When CaAgKSeS in #2 is calculated with PBEsol, the average electron effective mass is 0.63 m₀.
When Rb2CdBr4 in I4/mmm is calculated with MACE-MPA-0 (machine-learned potential), the arithmetic mean of the Voigt and Reuss shear moduli is 5.64 GPa, the E_VRH is 14.78 GPa, the C11 is 25.19 GPa, the C12 is 4.34 GPa, the C13 is 8.61 GPa and the C33 is 23.89 GPa.
We ran PBEsol on SnAu₂Sc₂Ge in #115 and found that its volume per atom is 21.0 A^3/atom.
We ran LDA on PbGe3O8 in P2/m and found that its calculated minimum vertical band gap is 0.293 eV.
We ran LDA on AgY2AsTe2 in I-4m2 (remark: doubtful: it includes the strain energy of another functional's geometry) and found that its formation enthalpy is -0.73 eV/atom.
When Zn₃Au₂CuPd₆ in #65 (at 5 GPa) is calculated with vdW-DF2, the electronic density of states near the Fermi level (within about 0.4 eV) is 0.280 states/eV per atom.
We ran PET-OMat-S (machine-learned potential) on In₂ScN₃ in #71 and found that its lowest q = 0 optical phonon frequency ν_opt (minus sign if imaginary) is 125.8 1/cm.
We ran r²SCAN on RbBaP in F-43m and found that its average electron effective mass is 0.27 m₀.
When CuLaO in #129 (on the lattice of LaAuO) is calculated with SevenNet-0 (machine-learned potential), the lowest q = 0 optical phonon frequency ν_opt (minus sign if imaginary) is -84.57 1/cm.
We ran WC+SOC on Mg3ZnIn2 in P4/mmm and found that its electronic density of states near the Fermi level (within about 0.2 eV) is 0.397 states/eV per atom.
When Zr₆Sr₅BaO₁₈ in #187 is calculated with r²SCAN, the formation enthalpy is -3.48 eV/atom.
When HfZn₂O₄ in #12 is calculated with vdW-DF3-opt2, the volume per atom is 12.6 A^3/atom.
When NiCuAg₈ in #65 is calculated with r²SCAN, the volume per atom is 16.0 A^3/atom.
When OsRbF₆ in #166 is calculated with HSE06, the volume per atom is 17.7 A^3/atom.
When HgZn₂LaSi in #107 is calculated with optB86b-vdW, the calculated VBM–CBM gap is 0.00 eV.
We ran LDA on AlSb in P63/mmc (+2% biaxial strain in the (0001) plane, other dimensions held) and found that its electronic density of states near the Fermi level (within about 0.2 eV) is 0.405 states/eV per atom, its average Fermi velocity is 7.811 10⁵ m/s and its average in-plane stress (σxx + σyy)/2 (tensile > 0) is 2.620 GPa.
In the lab, NbLiO3 (R3c) shows an optical gap of 3.8 eV (single crystal, approximate, absorption edge at 330 nm). When NbLiO₃ in #99 is calculated with AM05, the calculated VBM–CBM gap is 1.89 eV.
When Hg₃Pb₂Te₅ in #119 is calculated with r2SCAN0, the calculated VBM–CBM gap is 1.43 eV.
When AlIr₂TaSr in #119 (on the lattice of SrHfIr2Al) is calculated with r²SCAN, the room-temperature resistivity is 48.5 uOhm cm.
We ran vdW-DF-cx on CuFe₂V in #119 (remark: doubtful) and found that its magnetic moment per atom is 0.70 μ_B/atom.
When Rb2OsO2F4 in C2/m is calculated with r2SCAN-L, the volume per atom is 16.2 A^3/atom.
When Al₆NP₂As₃ in #156 is calculated with PBEsol (remark: doubtful: the gap is so narrow that the bands may be crossed or inverted), the calculated minimum vertical band gap is 0.106 eV.
We ran HSE06 on BiCd₂MgClI₂ in #6 and found that its calculated minimum vertical band gap is 0.662 eV and its directionally averaged hole effective mass (harmonic mean) is 0.211 m₀.
When Mg2SSe in R-3m (+1% biaxial strain in the (0001) plane) is calculated with PBEsol, the volume per atom is 19.0 A^3/atom.